Simulation summary

CoCu6Al7 in P2/m, +1.5% biaxial strain in the (001) plane by r2SCAN => computed E_g 0.00 eV